Computed values

| Formula | Space group | Case | Functional | Remark | Result |
|---|---|---|---|---|---|
| tetragonal In4RhLi | I4/mcm, tetragonal | - | r²SCAN+rVV10 | - | formation energy -0.34 eV/atom |
| triclinic Ti5O8 | P1, triclinic | - | DFT-r2SCAN | - | compression modulus 213 GPa |
| orthorhombic holmium tritelluride (HoTe3) | Cmcm, orthorhombic | - | r²SCAN+rVV10 | 4f moments left out | magnetization M 0.00 Bohr magnetons per atom |
| rhombohedral Zr8C4N3 | R-3m, rhombohedral | - | DFT-r2SCAN | - | weighted surface energy of the Wulff shape 1.74 J/m2; fractional area of the dominant set of symmetry-equivalent faces on the Wulff polyhedron 98 %; flatness of the Wulff polyhedron 1.01; Wulff shape elongation 1; ECS sphericity 0.81; E_f of a 5 nm nanoparticle -1.168 eV/atom |
| cubic Ni7Fe | Fm-3m, cubic | (331) facet | DFT-r2SCAN | - | surface energy per unit area 2.49 J/m2 |
| tetragonal PdAg2F4 | I4/mmm, tetragonal | - | r²SCAN+rVV10 | - | compression modulus 54 GPa |
| cubic Ni7O8 | Fm-3m, cubic | - | r²SCAN+U | - | mass density 6.27 g/cm³; signed distance to the hull of all other phases (positive above) -15 meV per atom |
| tetragonal HgLi2SiO4 | I-42m, tetragonal | - | DFT-r2SCAN | - | shear modulus 43 GPa; elastic modulus (E) 112 GPa |
| tetragonal MgAg2GeTe4 | I-42m, tetragonal | (001) facet | DFT-r2SCAN | may be polar | surface energy per unit area 0.67 J/m2 |
| Ga15SbN16 | Im-3m | (100) surface | DFT-r2SCAN | - | surface energy per unit area 0.70 J/m2 |
| tetragonal ZnAg2SiTe4 | I-42m, tetragonal | - | DFT-HSE06 | - | theoretical band gap 0.96 eV |
| Ni15PdSi8O32 | C2/m | - | r²SCAN+U | - | shear modulus 106 GPa; elastic modulus (E) 273 GPa |
| SnSb2Te4 | R3m | - | r²SCAN+rVV10 | - | magnetization M 0.00 Bohr magnetons per atom |
| rhombohedral Mo5Ta2 | R-3m, rhombohedral | - | DFT-r2SCAN | - | shear modulus 112 GPa; elastic modulus (E) 293 GPa |
| monoclinic HfSc5N5 | Cm, monoclinic | - | DFT-r2SCAN | - | compression modulus 185 GPa |
| orthorhombic VTiLiO4 | Imma, orthorhombic | - | r²SCAN+U | - | magnetization M 0.00 Bohr magnetons per atom |
| Sr15ZnSn16O48 | I-42m | - | DFT-HSE06 | - | theoretical band gap 3.47 eV |
| monoclinic LaKSiS4 | P2_1, monoclinic | - | DFT-HSE06 | - | magnetization M 0.00 Bohr magnetons per atom |
| rhombohedral AlRh4Si3 | R3, rhombohedral | - | DFT-r2SCAN | - | formation energy -0.87 eV/atom |
| orthorhombic SrTlAsO4 | P2_12_12_1, orthorhombic | - | DFT-r2SCAN | - | mass density 6.46 g/cm³; signed distance to the hull of all other phases (positive above) 6 meV per atom; cohesive energy 4.59 eV/atom |
| tetragonal SnZn2GeP4 | I-4, tetragonal | - | DFT-HSE06 | - | atomic volume 21.4 Å3/atom |
| trigonal CaBa2O3 | P-3m1, trigonal | - | G0W0 with the Bethe-Salpeter equation (from r²SCAN) | - | energy of the lowest-lying direct excitonic state at the G₀W₀+BSE level 3.92 eV |
| monoclinic Ta3HoO9 | P2_1/m, monoclinic | - | DD-r²SCANH | 4f levels left out | DD-r2SCANH minimum direct gap minus fundamental gap 0.14 eV |
| Cd3TeO6 | R-3 | - | DFT-HSE06 | - | formation energy -1.15 eV/atom |
| tetragonal InAuSe2 | I-42m, tetragonal | (001) facet | DFT-r2SCAN | - | valence band maximum below the vacuum level 6.29 eV |
| stannite ZnCu2GeTe4 | - | - | r²SCAN+rVV10 | - | formation energy -0.20 eV/atom |
| trigonal Ag2KSbS4 | P3_221, trigonal | - | DFT-r2SCAN | - | r2SCAN electronic dielectric constant 5.91 |
| tetragonal CuPt2Ti | P4/mmm, tetragonal | (101) facet | r²SCAN+rVV10 | - | surface energy per unit area 2.08 J/m2 |
| Hg7Cd8TaSe8S8 | P1 | - | r²SCAN+rVV10 | - | shear modulus 12 GPa; elastic modulus (E) 35 GPa |
| monoclinic BiGd3O3 | C2/m, monoclinic | - | DFT-r2SCAN | - | mass density 8.81 g/cm³; signed distance to the hull of all other phases (positive above) 8 meV per atom; cohesive energy 6.23 eV/atom |
| Bi3Sb | R3m | - | rev-vdW-DF2 | - | atomic volume 34.8 Å3/atom |
| tetragonal MgAg2SiTe4 | I-4, tetragonal | - | r²SCAN+rVV10 | - | mass density 5.26 g/cm³; signed distance to the hull of all other phases (positive above) 18 meV per atom; cohesive energy 3.18 eV/atom |